[r²SCAN] TaGa₂LiN₄ in Pc: volume = 12.0 Å³ per atom